Relaxed structures from a DFT study of As on Ga's site near the interface of pseudomorphic In0.5Ga0.5As on InP(001)

They can include metastable forms and reference structures, such as a clean host or a free molecule. Learned potentials proposed many of the starting structures, and made any amorphous part.

A periodic cell (As57Ga23In72P40, charge -2), relaxed in r2SCAN:
192
Lattice="11.8138 0 0 0 11.8138 0 0 0 35.5036" pbc="T T T"
As 4.376 1.572 0.76
As 10.283 1.573 0.761
As 1.533 4.34 0.762
As 7.441 4.344 0.758
As 4.377 7.48 0.761
As 10.284 7.477 0.759
As 1.536 10.248 0.759
As 7.44 10.247 0.762
In 0.008 0.007 2.2
In 5.91 0.006 2.204
Ga 2.958 2.957 2.236
Ga 8.864 2.963 2.233
In 0.003 5.912 2.205
In 5.914 5.914 2.204
Ga 2.959 8.868 2.236
Ga 8.866 8.863 2.234
As 1.608 1.466 3.68
As 7.513 1.472 3.671
As 4.311 4.45 3.673
As 10.215 4.452 3.679
As 1.608 7.375 3.673
As 7.516 7.373 3.68
As 4.31 10.359 3.68
As 10.223 10.354 3.668
Ga 8.87 0.005 5.135
In 0.006 2.96 5.139
In 5.91 2.959 5.137
Ga 2.959 5.912 5.149
In 0.009 8.866 5.137
In 5.915 8.868 5.14
Ga 2.958 0.005 5.164
Ga 8.867 5.912 5.164
As 4.322 1.483 6.608
As 10.233 1.464 6.59
As 1.597 4.444 6.598
As 7.499 4.435 6.606
As 4.323 7.382 6.596
As 10.236 7.388 6.606
As 1.596 10.341 6.61
As 7.51 10.36 6.587
In 0.005 0.004 8.096
In 5.921 0.007 8.084
Ga 8.868 2.937 8.052
Ga 2.953 2.965 8.069
In 0.015 5.917 8.092
In 5.908 5.913 8.09
Ga 2.966 8.857 8.069
Ga 8.871 8.886 8.053
As 1.605 1.493 9.532
As 7.505 1.495 9.54
As 4.312 4.427 9.539
As 10.237 4.393 9.5
As 1.604 7.404 9.546
As 7.507 7.427 9.501
As 4.336 10.322 9.519
As 10.232 10.328 9.547
Ga 8.871 5.911 10.903
Ga 8.866 0.003 11.002
In 0.004 2.946 11.031
In 5.91 2.965 11.034
Ga 2.958 5.911 11.012
In 5.917 8.864 11.03
Ga 2.974 11.806 10.975
In 0.031 8.885 11.058
As 7.491 4.537 12.401
As 10.247 7.299 12.396
As 4.329 1.446 12.461
As 10.208 1.471 12.475
As 1.598 4.439 12.481
As 4.323 7.374 12.481
As 7.517 10.341 12.483
As 1.621 10.401 12.478
Ga 8.824 3.04 13.837
Ga 8.868 8.738 13.845
Ga 2.962 2.93 13.921
Ga 2.962 8.883 13.92
In 11.772 0.008 14.008
In 0.005 5.905 13.989
In 5.901 5.91 13.994
In 5.906 11.797 13.99
As 10.313 10.076 15.247
As 7.44 1.663 15.291
As 1.598 1.503 15.418
As 4.311 4.381 15.416
As 10.206 4.395 15.403
As 1.629 7.404 15.409
As 7.485 7.424 15.429
As 4.34 10.28 15.45
As 9.414 0.488 16.279
Ga 2.965 0 16.834
Ga 2.988 5.918 16.836
Ga 8.862 5.91 16.828
In 11.789 2.938 16.936
In 0.002 8.794 16.93
In 5.88 2.943 16.96
In 6.033 8.973 17.041
As 1.561 4.548 18.318
As 7.445 4.534 18.347
As 4.397 7.323 18.314
As 1.516 10.439 18.323
As 7.657 10.628 18.254
As 4.374 1.326 18.375
As 10.227 7.28 18.372
As 10.291 1.484 18.491
In 2.942 2.94 19.876
In 5.89 5.92 19.939
In 11.801 5.892 19.928
In 2.945 8.86 19.876
In 8.732 8.9 19.866
In 5.961 11.673 19.912
In 8.812 2.991 19.986
In 11.8 11.797 19.973
P 1.473 1.492 21.417
P 7.322 1.476 21.417
P 4.424 4.399 21.395
P 10.338 4.438 21.45
P 1.456 7.404 21.391
P 7.365 7.382 21.433
P 4.403 10.305 21.423
P 10.316 10.281 21.402
In 2.941 5.904 22.839
In 8.852 11.812 22.835
In 5.883 2.944 22.899
In 11.807 2.947 22.894
In 8.849 5.917 22.894
In 5.885 8.848 22.89
In 11.799 8.856 22.888
In 2.944 11.81 22.87
P 4.41 1.467 24.38
P 10.32 1.462 24.358
P 1.475 4.437 24.36
P 7.373 4.425 24.372
P 4.407 7.365 24.364
P 10.328 7.386 24.385
P 1.466 10.337 24.368
P 7.377 10.341 24.351
In 8.849 2.942 25.827
In 2.939 2.955 25.834
In 5.893 5.9 25.829
In 11.808 5.903 25.831
In 2.94 8.854 25.826
In 8.846 8.871 25.831
In 5.903 11.808 25.826
In 11.798 11.807 25.828
P 1.461 1.473 27.312
P 7.375 1.468 27.318
P 4.42 4.428 27.319
P 10.329 4.424 27.309
P 1.467 7.379 27.318
P 7.371 7.382 27.309
P 4.423 10.332 27.308
P 10.325 10.339 27.321
In 2.947 -0.001 28.776
In 8.853 0.001 28.79
In 5.901 2.951 28.779
In 11.805 2.952 28.78
In 2.947 5.907 28.786
In 8.854 5.907 28.775
In 5.899 8.86 28.779
In 11.806 8.86 28.779
P 4.419 1.482 30.258
P 10.326 1.486 30.265
P 1.475 4.42 30.261
P 7.385 4.422 30.258
P 4.42 7.392 30.262
P 10.325 7.39 30.258
P 1.477 10.329 30.258
P 7.382 10.327 30.262
In 5.903 0.001 31.712
In 11.812 0.001 31.713
In 5.905 5.908 31.711
In 11.81 5.908 31.711
In 2.95 2.954 31.751
In 8.857 2.957 31.754
In 2.95 8.863 31.752
In 8.857 8.861 31.752
P 1.47 1.455 33.209
P 7.375 1.455 33.209
P 4.434 4.455 33.208
P 10.341 4.455 33.209
P 1.469 7.361 33.209
P 7.376 7.362 33.208
P 4.434 10.361 33.209
P 10.341 10.361 33.209
In 2.954 0.004 34.713
In 8.861 0.003 34.715
In 0.001 2.957 34.661
In 5.907 2.958 34.661
In 2.954 5.91 34.715
In 8.861 5.911 34.712
In 0.001 8.864 34.661
In 5.908 8.864 34.661

A periodic cell (As57Ga23In72P40, charge -1, net moment 1 μB), relaxed in r2SCAN:
192
Lattice="11.8138 0 0 0 11.8138 0 0 0 35.5036" pbc="T T T"
As 4.373 1.568 0.763
As 10.281 1.569 0.763
As 1.532 4.335 0.764
As 7.439 4.337 0.761
As 4.374 7.476 0.763
As 10.281 7.474 0.762
As 1.534 10.243 0.761
As 7.439 10.242 0.764
In 0.003 -0.001 2.201
Ga 2.953 2.951 2.237
Ga 8.86 2.954 2.236
In 5.908 5.906 2.203
In 11.813 5.905 2.203
Ga 2.954 8.86 2.237
Ga 8.861 8.857 2.236
In 5.906 11.812 2.203
As 1.604 1.457 3.681
As 7.509 1.461 3.676
As 4.306 4.444 3.676
As 10.211 4.445 3.682
As 1.603 7.366 3.677
As 7.511 7.364 3.681
As 10.216 10.348 3.674
As 4.305 10.352 3.682
In 0 2.95 5.136
In 5.906 2.951 5.135
In 0.003 8.858 5.135
In 5.909 8.858 5.136
Ga 8.865 11.811 5.144
Ga 2.955 5.904 5.153
Ga 8.861 5.904 5.164
Ga 2.954 11.811 5.163
As 4.319 1.475 6.61
As 10.227 1.462 6.599
As 1.593 4.43 6.601
As 7.495 4.425 6.609
As 4.319 7.376 6.602
As 10.23 7.381 6.609
As 1.59 10.332 6.611
As 7.504 10.343 6.595
Ga 8.863 2.935 8.058
Ga 2.952 2.955 8.069
In 0.008 5.903 8.088
In 5.904 5.903 8.088
Ga 2.958 8.851 8.068
Ga 8.866 8.871 8.06
In 0 11.809 8.092
In 5.918 11.812 8.083
As 1.596 1.486 9.534
As 7.503 1.483 9.543
As 4.309 4.417 9.541
As 10.229 4.393 9.513
As 1.601 7.388 9.541
As 7.501 7.409 9.513
As 4.327 10.318 9.522
As 10.223 10.323 9.548
Ga 8.869 5.905 10.928
In 11.811 2.939 11.031
In 5.906 2.952 11.03
Ga 2.954 5.901 11.009
In 0.016 8.861 11.035
In 5.91 8.856 11.027
Ga 2.974 11.81 10.972
Ga 8.864 11.812 11.006
As 7.488 4.508 12.416
As 10.239 7.307 12.419
As 4.319 1.445 12.468
As 10.214 1.457 12.486
As 1.592 4.434 12.479
As 4.32 7.362 12.48
As 7.508 10.336 12.48
As 1.631 10.361 12.451
Ga 2.952 2.932 13.923
Ga 8.832 3.024 13.854
Ga 8.856 8.756 13.859
Ga 2.968 8.869 13.922
In 0.002 5.895 13.987
In 5.905 5.905 13.992
In 0.011 11.786 13.965
In 5.892 11.779 13.982
As 7.411 1.648 15.308
As 10.296 10.119 15.277
As 1.587 1.504 15.418
As 4.303 4.385 15.413
As 10.21 4.389 15.413
As 1.615 7.408 15.406
As 7.485 7.42 15.428
As 4.325 10.278 15.449
As 9.463 0.559 16.256
Ga 2.955 0.002 16.834
Ga 2.989 5.932 16.832
Ga 8.861 5.909 16.83
In 0 8.802 16.937
In 0.018 2.978 16.958
In 5.863 2.958 16.973
In 6.016 8.96 17.027
As 7.635 10.615 18.229
As 7.442 4.542 18.345
As 1.581 4.573 18.34
As 4.393 7.323 18.318
As 1.521 10.439 18.325
As 4.361 1.333 18.37
As 10.23 7.28 18.365
As 10.302 1.491 18.479
In 2.953 2.948 19.891
In 5.894 5.928 19.944
In 11.805 5.912 19.941
In 2.951 8.867 19.883
In 8.757 8.918 19.851
In 5.97 11.704 19.898
In 8.811 3.005 19.983
In 11.812 11.795 19.977
P 1.473 1.502 21.412
P 7.333 1.484 21.409
P 4.432 4.41 21.399
P 10.344 4.443 21.441
P 1.464 7.416 21.395
P 7.372 7.408 21.411
P 4.424 10.318 21.404
P 10.319 10.292 21.399
In 8.855 0.006 22.842
In 2.946 5.912 22.847
In 2.958 0.006 22.861
In 5.893 2.953 22.901
In 11.809 2.955 22.901
In 8.854 5.936 22.881
In 5.892 8.859 22.891
In 11.805 8.867 22.892
P 7.381 10.348 24.35
P 4.417 1.475 24.372
P 10.323 1.469 24.356
P 1.479 4.444 24.358
P 7.382 4.441 24.359
P 4.414 7.375 24.359
P 10.332 7.394 24.376
P 1.477 10.349 24.356
In 5.907 0.001 25.828
In 11.808 0.002 25.826
In 2.945 2.96 25.834
In 8.854 2.955 25.826
In 5.899 5.908 25.829
In 11.811 5.911 25.831
In 2.946 8.863 25.826
In 8.851 8.876 25.832
P 1.467 1.479 27.309
P 7.379 1.478 27.31
P 4.427 4.434 27.313
P 10.334 4.431 27.307
P 1.472 7.387 27.312
P 7.376 7.387 27.307
P 4.427 10.339 27.306
P 10.333 10.345 27.313
In 2.949 0.002 28.778
In 8.857 0.006 28.785
In 5.903 2.955 28.78
In 11.808 2.956 28.781
In 2.95 5.911 28.784
In 8.855 5.91 28.778
In 5.902 8.863 28.779
In 11.808 8.864 28.78
P 4.421 1.486 30.257
P 10.328 1.488 30.262
P 1.479 4.423 30.258
P 7.386 4.424 30.257
P 4.422 7.394 30.26
P 10.327 7.393 30.257
P 1.479 10.331 30.258
P 7.386 10.33 30.258
In 5.904 0.001 31.711
In 11.811 0.001 31.712
In 5.904 5.908 31.711
In 11.81 5.908 31.711
In 2.95 2.955 31.752
In 8.857 2.956 31.754
In 2.95 8.862 31.753
In 8.857 8.862 31.752
P 1.469 1.454 33.209
P 7.375 1.453 33.209
P 4.434 4.454 33.209
P 10.342 4.455 33.209
P 1.469 7.36 33.209
P 7.375 7.361 33.209
P 4.435 10.361 33.209
P 10.341 10.361 33.209
In 2.952 0 34.713
In 8.858 0 34.715
In 5.905 2.953 34.661
In 11.812 2.954 34.661
In 2.952 5.907 34.715
In 8.859 5.907 34.713
In 5.905 8.861 34.661
In 11.812 8.86 34.661

A periodic cell (As57Ga23In72P40, charge -1, net moment 1 μB), relaxed in r2SCAN:
192
Lattice="11.8138 0 0 0 11.8138 0 0 0 35.5036" pbc="T T T"
As 4.373 1.569 0.763
As 10.28 1.569 0.762
As 1.531 4.336 0.762
As 7.438 4.336 0.762
As 4.373 7.476 0.762
As 10.28 7.474 0.762
As 1.532 10.243 0.762
As 7.438 10.243 0.762
Ga 2.95 2.951 2.236
Ga 8.857 2.951 2.237
In 5.905 5.905 2.203
In 11.81 5.904 2.204
Ga 2.951 8.858 2.237
Ga 8.858 8.856 2.235
In 5.904 11.811 2.203
In 11.812 11.812 2.202
As 1.6 1.457 3.678
As 7.506 1.458 3.677
As 4.301 4.443 3.675
As 10.208 4.443 3.679
As 1.6 7.364 3.677
As 7.507 7.364 3.679
As 10.21 10.347 3.673
As 4.302 10.351 3.679
In 5.901 2.949 5.133
In 11.808 2.947 5.134
In 5.904 8.856 5.134
In 11.81 8.856 5.133
Ga 2.95 5.902 5.154
Ga 8.855 5.901 5.16
Ga 2.95 11.81 5.16
Ga 8.859 11.805 5.15
As 4.313 1.473 6.606
As 10.222 1.46 6.598
As 1.585 4.426 6.601
As 7.489 4.424 6.604
As 4.314 7.376 6.6
As 10.222 7.378 6.604
As 1.584 10.333 6.604
As 7.494 10.336 6.599
Ga 8.851 2.93 8.055
Ga 2.945 2.95 8.067
In 5.899 5.902 8.086
In 11.811 5.9 8.084
Ga 2.949 8.853 8.061
Ga 8.857 8.859 8.061
In -0.001 11.809 8.091
In 5.907 11.811 8.085
As 1.594 1.482 9.539
As 7.495 1.48 9.541
As 4.301 4.416 9.534
As 10.216 4.389 9.505
As 1.595 7.386 9.532
As 7.497 7.395 9.521
As 4.308 10.321 9.521
As 10.215 10.321 9.535
Ga 8.853 5.874 10.943
In 5.888 2.946 11.026
In 11.797 2.938 11.023
Ga 2.946 5.9 11.001
In 0.001 8.856 11.018
In 5.902 8.864 11.011
Ga 2.963 11.807 10.992
Ga 8.859 11.802 11.003
As 7.481 4.464 12.437
As 10.23 7.302 12.405
As 4.317 1.442 12.48
As 10.186 1.479 12.472
As 1.576 4.438 12.467
As 4.314 7.37 12.461
As 1.594 10.357 12.457
As 7.468 10.362 12.464
Ga 8.848 8.793 13.795
In 11.791 0.003 13.938
Ga 2.942 2.941 13.905
Ga 8.735 2.927 13.929
Ga 2.965 8.872 13.906
In 5.997 0.111 14.034
In 5.892 5.897 13.963
In 11.811 5.902 13.98
As 10.267 10.144 15.234
As 1.583 1.491 15.404
As 4.313 4.369 15.399
As 10.18 4.391 15.374
As 1.647 7.386 15.395
As 7.522 7.402 15.377
As 4.327 10.344 15.368
As 7.698 1.405 15.511
In 5.996 2.887 16.78
Ga 2.982 5.884 16.828
Ga 8.869 5.899 16.841
In 5.908 8.863 16.845
Ga 2.96 11.804 16.841
In 11.787 2.962 16.88
In 0.015 8.827 16.866
As 9.525 11.136 17.535
As 4.378 1.419 18.287
As 1.535 4.53 18.317
As 7.4 4.544 18.301
As 4.368 7.306 18.316
As 10.266 7.292 18.328
As 1.512 10.453 18.314
As 10.289 1.524 18.494
As 7.36 10.366 18.457
In 2.96 2.963 19.868
In 0 5.918 19.924
In 5.896 5.926 19.928
In 8.847 8.815 19.946
In 2.946 8.89 19.862
In 0.028 0.049 19.975
In 5.856 0.076 19.963
In 8.801 3.077 19.953
P 1.526 1.515 21.434
P 7.374 1.525 21.418
P 4.434 4.418 21.39
P 10.358 4.453 21.44
P 1.476 7.422 21.383
P 7.369 7.361 21.45
P 4.433 10.322 21.401
P 10.352 10.322 21.395
In 8.87 0.002 22.849
In 2.952 5.92 22.842
In 2.976 0.003 22.884
In 0.016 2.96 22.894
In 5.897 2.971 22.905
In 8.869 5.912 22.913
In 0.005 8.872 22.889
In 5.907 8.864 22.893
P 4.436 1.48 24.379
P 10.336 1.477 24.352
P 7.387 4.433 24.382
P 1.488 4.453 24.358
P 4.421 7.383 24.356
P 10.345 7.4 24.377
P 1.486 10.348 24.363
P 7.39 10.355 24.352
In 0.001 0.007 25.827
In 5.919 0.006 25.838
In 8.865 2.948 25.838
In 2.953 2.966 25.833
In 0.007 5.916 25.836
In 5.904 5.917 25.833
In 2.954 8.864 25.833
In 8.861 8.879 25.834
P 1.475 1.484 27.308
P 7.39 1.477 27.321
P 4.432 4.439 27.314
P 10.342 4.435 27.309
P 1.48 7.389 27.317
P 7.384 7.394 27.307
P 4.435 10.342 27.309
P 10.341 10.349 27.314
In 2.954 0.005 28.78
In 8.865 0.004 28.794
In 0.001 2.958 28.783
In 5.908 2.959 28.782
In 2.955 5.912 28.789
In 8.861 5.912 28.779
In 0 8.867 28.783
In 5.908 8.866 28.783
P 4.425 1.489 30.258
P 10.335 1.491 30.264
P 1.483 4.425 30.261
P 7.391 4.428 30.258
P 4.427 7.397 30.262
P 10.331 7.396 30.257
P 1.484 10.335 30.258
P 7.39 10.331 30.262
In 0.002 0.003 31.715
In 5.906 0.003 31.713
In 5.907 5.909 31.714
In 11.812 5.91 31.713
In 2.953 2.955 31.755
In 8.86 2.958 31.755
In 2.953 8.864 31.754
In 8.86 8.861 31.756
P 1.472 1.455 33.211
P 7.377 1.456 33.209
P 4.436 4.456 33.209
P 10.343 4.456 33.21
P 1.47 7.362 33.208
P 7.377 7.361 33.211
P 4.436 10.363 33.209
P 10.343 10.362 33.209
In 2.953 0 34.716
In 8.858 0 34.715
In 5.905 2.954 34.663
In 11.812 2.954 34.662
In 2.951 5.907 34.715
In 8.859 5.906 34.716
In 5.905 8.861 34.662
In 11.812 8.86 34.662

A periodic cell (As57Ga23In72P40), relaxed in r2SCAN:
192
Lattice="11.8138 0 0 0 11.8138 0 0 0 35.5036" pbc="T T T"
As 4.373 1.572 0.764
As 10.281 1.572 0.765
As 1.533 4.338 0.765
As 7.44 4.338 0.765
As 4.374 7.479 0.765
As 10.281 7.478 0.764
As 1.533 10.245 0.765
As 7.439 10.244 0.765
Ga 2.95 2.952 2.237
Ga 8.857 2.952 2.237
In 5.903 5.905 2.202
In 11.81 5.905 2.201
Ga 2.95 8.86 2.237
Ga 8.857 8.858 2.236
In 5.902 11.812 2.199
In 11.81 11.812 2.202
As 1.598 1.458 3.684
As 7.503 1.456 3.68
As 4.3 4.446 3.683
As 10.207 4.446 3.684
As 1.597 7.364 3.682
As 7.505 7.364 3.684
As 4.3 10.354 3.683
As 10.206 10.351 3.682
In 5.9 2.948 5.131
In 11.807 2.949 5.133
In 5.901 8.857 5.131
In 11.806 8.855 5.132
Ga 2.945 5.903 5.158
Ga 8.854 5.902 5.161
Ga 2.946 11.81 5.161
Ga 8.848 11.806 5.155
As 4.311 1.473 6.613
As 10.212 1.468 6.603
As 1.581 4.426 6.612
As 7.487 4.423 6.612
As 4.309 7.381 6.607
As 10.217 7.38 6.613
As 1.58 10.331 6.611
As 7.485 10.331 6.616
Ga 2.945 2.949 8.068
Ga 8.849 2.937 8.061
In 5.894 5.901 8.081
In 11.805 5.902 8.088
Ga 2.943 8.851 8.066
Ga 8.849 8.851 8.07
In 5.892 11.806 8.09
In 11.794 11.804 8.078
As 1.572 1.48 9.528
As 7.49 1.477 9.544
As 4.299 4.421 9.543
As 10.21 4.4 9.529
As 1.59 7.385 9.545
As 7.489 7.379 9.541
As 4.293 10.319 9.544
As 10.208 10.318 9.543
In 5.893 2.949 11.017
In 0 2.955 11.02
Ga 2.945 5.902 11.007
Ga 8.841 5.868 10.975
In 5.892 8.849 11.018
In 11.804 8.849 11.02
Ga 2.908 11.796 10.981
Ga 8.842 11.797 10.994
As 4.247 1.476 12.432
As 10.23 7.301 12.435
As 10.216 1.455 12.461
As 1.581 4.448 12.488
As 7.481 4.433 12.484
As 4.304 7.363 12.484
As 1.561 10.347 12.491
As 7.484 10.342 12.472
Ga 8.868 8.78 13.846
In 5.82 0.009 13.901
Ga 2.928 2.951 13.935
Ga 8.908 2.975 13.906
Ga 2.938 8.858 13.926
In 0.013 0.06 13.984
In 5.898 5.905 13.985
In 11.805 5.889 14.001
As 7.439 1.547 15.345
As 10.258 10.218 15.337
As 4.314 4.382 15.42
As 10.236 4.371 15.45
As 1.584 7.422 15.424
As 7.498 7.415 15.414
As 4.298 10.294 15.413
As 1.579 1.542 15.462
As 8.042 11.042 16.054
Ga 2.929 5.88 16.841
Ga 8.846 5.891 16.824
Ga 2.937 11.8 16.828
In 5.91 2.978 16.988
In 5.855 8.81 16.96
In 0.032 8.863 16.999
In 11.723 2.864 17.061
As 10.102 1.215 18.238
As 4.345 1.377 18.332
As 1.525 4.512 18.33
As 10.276 7.258 18.334
As 7.498 4.527 18.371
As 4.321 7.239 18.361
As 7.451 10.411 18.374
As 1.539 10.49 18.377
In 11.763 0.143 19.908
In 8.994 2.909 19.861
In 2.955 2.975 19.907
In 5.932 5.906 19.95
In 2.955 8.885 19.901
In 8.951 8.858 19.929
In 5.918 0.081 19.96
In 0.026 5.907 19.957
P 1.492 1.517 21.413
P 7.42 1.542 21.395
P 4.456 4.417 21.402
P 10.363 4.427 21.413
P 1.484 7.424 21.404
P 7.395 7.431 21.388
P 4.473 10.33 21.381
P 10.395 10.356 21.399
In 2.977 0.011 22.851
In 8.871 0.007 22.851
In 0.023 2.974 22.906
In 5.93 2.964 22.901
In 2.97 5.92 22.857
In 8.875 5.924 22.857
In 0.017 8.882 22.903
In 5.928 8.878 22.898
P 10.345 1.48 24.347
P 4.442 7.391 24.348
P 4.443 1.48 24.352
P 1.503 4.457 24.36
P 7.405 4.455 24.353
P 10.345 7.394 24.353
P 1.508 10.359 24.353
P 7.406 10.359 24.356
In 0.015 0.014 25.824
In 5.921 0.012 25.832
In 2.97 2.963 25.829
In 8.876 2.964 25.825
In 0.012 5.922 25.83
In 5.92 5.92 25.83
In 2.97 8.871 25.83
In 8.875 8.873 25.832
P 1.488 1.488 27.303
P 7.397 1.489 27.303
P 4.446 4.442 27.304
P 10.351 4.442 27.303
P 1.489 7.396 27.305
P 7.394 7.395 27.305
P 4.446 10.348 27.306
P 10.354 10.351 27.303
In 2.963 0.009 28.781
In 8.872 0.01 28.78
In 0.01 2.962 28.779
In 5.918 2.962 28.78
In 2.963 5.915 28.781
In 8.87 5.915 28.781
In 0.01 8.87 28.78
In 5.917 8.869 28.782
P 4.434 1.493 30.255
P 10.341 1.494 30.255
P 1.491 4.43 30.255
P 7.399 4.431 30.256
P 4.433 7.399 30.256
P 10.34 7.4 30.255
P 1.491 10.338 30.256
P 7.4 10.338 30.255
In 0.005 0.006 31.711
In 5.913 0.006 31.711
In 0.005 5.912 31.711
In 5.912 5.912 31.711
In 2.959 2.959 31.752
In 8.866 2.959 31.753
In 2.959 8.866 31.753
In 8.867 8.866 31.752
P 1.475 1.459 33.209
P 7.382 1.458 33.209
P 4.441 4.459 33.209
P 10.348 4.459 33.209
P 1.475 7.365 33.209
P 7.382 7.365 33.208
P 4.441 10.366 33.209
P 10.348 10.366 33.209
In 2.954 0.002 34.713
In 8.861 0.002 34.714
In 0.001 2.955 34.661
In 5.908 2.955 34.661
In 2.954 5.909 34.714
In 8.861 5.909 34.713
In 0.001 8.862 34.661
In 5.908 8.862 34.66

A periodic cell (As57Ga23In72P40), relaxed in r2SCAN:
192
Lattice="11.8138 0 0 0 11.8138 0 0 0 35.5036" pbc="T T T"
As 4.379 1.565 0.764
As 10.285 1.565 0.764
As 1.537 4.331 0.764
As 7.444 4.331 0.765
As 4.379 7.472 0.764
As 10.286 7.472 0.764
As 1.537 10.238 0.765
As 7.444 10.238 0.764
Ga 2.958 2.947 2.237
Ga 8.865 2.947 2.239
In 0.005 5.9 2.203
In 5.911 5.901 2.203
Ga 2.959 8.854 2.238
Ga 8.866 8.854 2.237
In 0.004 11.807 2.203
In 5.911 11.807 2.203
As 7.517 1.45 3.683
As 1.609 1.45 3.681
As 4.31 4.439 3.681
As 10.218 4.439 3.683
As 1.609 7.357 3.682
As 7.517 7.358 3.681
As 4.311 10.346 3.683
As 10.219 10.344 3.682
In 0.007 2.943 5.133
In 5.913 2.944 5.131
In 0.008 8.85 5.134
In 5.915 8.851 5.132
Ga 2.96 5.897 5.16
Ga 8.867 5.899 5.16
Ga 2.959 11.804 5.16
Ga 8.868 11.802 5.16
As 4.327 1.466 6.608
As 10.237 1.461 6.609
As 1.598 4.416 6.61
As 7.503 4.418 6.606
As 4.329 7.372 6.608
As 10.235 7.373 6.612
As 1.598 10.324 6.611
As 7.505 10.323 6.611
Ga 2.963 2.939 8.068
Ga 8.869 2.937 8.059
In 0.008 5.892 8.086
In 5.916 5.894 8.084
Ga 2.966 8.847 8.066
Ga 8.873 8.85 8.071
In 0.01 11.798 8.091
In 5.913 11.8 8.083
As 1.614 1.467 9.542
As 7.51 1.473 9.533
As 4.321 4.408 9.54
As 10.227 4.394 9.531
As 1.61 7.377 9.533
As 7.516 7.373 9.537
As 4.322 10.316 9.541
As 10.224 10.32 9.548
In 0.006 2.926 11.013
In 5.916 2.936 11.012
Ga 2.965 5.895 10.993
Ga 8.876 5.88 10.985
In 0.018 8.845 11.011
In 5.929 8.853 11.012
Ga 2.967 11.796 11.005
Ga 8.86 11.812 11.002
As 10.246 7.33 12.441
As 4.346 1.441 12.485
As 10.26 1.422 12.48
As 1.6 4.422 12.458
As 7.504 4.423 12.473
As 4.337 7.357 12.459
As 1.594 10.344 12.47
As 7.541 10.311 12.472
Ga 2.943 2.923 13.899
Ga 8.928 2.957 13.881
In 0.025 5.9 13.95
Ga 2.954 8.841 13.886
Ga 8.998 8.874 13.921
In 5.923 5.904 13.963
In 5.925 11.737 13.956
In 11.743 11.674 14.025
As 1.575 1.464 15.362
As 7.448 1.577 15.366
As 4.245 4.444 15.37
As 10.203 4.43 15.398
As 1.592 7.43 15.393
As 7.542 7.42 15.363
As 4.273 10.309 15.401
As 10.032 10.397 15.497
Ga 2.928 0.021 16.849
In 0.019 2.976 16.827
Ga 2.928 5.942 16.831
In 5.908 8.851 16.825
In 11.73 8.922 16.764
In 5.824 3.038 16.887
Ga 8.835 5.928 16.851
As 8.045 0.879 17.686
As 4.365 1.375 18.327
As 1.536 4.527 18.322
As 7.445 4.534 18.335
As 4.377 7.306 18.318
As 10.309 7.291 18.292
As 1.512 10.402 18.282
As 10.327 1.443 18.388
As 7.441 10.394 18.358
In 2.951 2.951 19.88
In 0.006 5.921 19.925
In 5.904 5.919 19.932
In 8.936 8.828 19.898
In 2.936 8.867 19.866
In 8.892 3.034 19.966
In 0.027 11.742 19.952
In 5.86 11.777 19.98
P 1.443 1.511 21.378
P 7.368 1.509 21.383
P 4.429 4.416 21.382
P 10.36 4.482 21.448
P 1.47 7.415 21.387
P 7.367 7.436 21.381
P 4.378 10.308 21.424
P 10.336 10.32 21.422
In 2.951 5.913 22.849
In 2.919 0.022 22.868
In 8.838 0.024 22.861
In 5.9 2.962 22.887
In 11.808 2.967 22.904
In 8.84 5.955 22.88
In 0.006 8.86 22.905
In 5.891 8.874 22.897
P 4.414 1.483 24.346
P 7.378 4.451 24.346
P 4.419 7.38 24.349
P 10.324 1.479 24.351
P 1.484 4.448 24.352
P 10.328 7.399 24.369
P 1.47 10.354 24.363
P 7.379 10.354 24.35
In 5.895 0.011 25.826
In 11.801 0.009 25.837
In 2.95 2.964 25.833
In 8.852 2.967 25.826
In 5.899 5.913 25.832
In 11.81 5.912 25.831
In 2.951 8.867 25.83
In 8.852 8.88 25.84
P 1.472 1.484 27.303
P 7.375 1.485 27.298
P 4.428 4.437 27.308
P 10.334 4.436 27.303
P 1.472 7.39 27.303
P 7.377 7.39 27.303
P 4.428 10.344 27.303
P 10.331 10.35 27.314
In 2.949 0.005 28.782
In 8.851 0.012 28.787
In 5.904 2.959 28.783
In 11.81 2.959 28.782
In 2.949 5.914 28.785
In 8.857 5.913 28.782
In 5.903 8.866 28.782
In 11.81 8.866 28.782
P 4.423 1.487 30.255
P 10.329 1.49 30.257
P 1.48 4.425 30.255
P 7.389 4.425 30.255
P 4.423 7.395 30.256
P 10.33 7.394 30.255
P 1.481 10.332 30.255
P 7.386 10.333 30.256
In 5.904 0.002 31.714
In 11.812 0.002 31.712
In 5.906 5.909 31.712
In 11.812 5.909 31.713
In 2.952 2.955 31.754
In 8.859 2.957 31.756
In 2.952 8.863 31.755
In 8.859 8.863 31.754
P 1.472 1.452 33.208
P 7.379 1.452 33.208
P 4.438 4.453 33.208
P 10.345 4.454 33.21
P 1.472 7.359 33.208
P 7.379 7.359 33.208
P 4.437 10.36 33.21
P 10.345 10.36 33.208
In 0.002 2.951 34.662
In 5.908 2.952 34.662
In 2.955 5.905 34.715
In 8.861 5.905 34.716
In 0.002 8.858 34.662
In 5.909 8.858 34.662
In 2.954 11.812 34.716
In 8.861 11.812 34.716
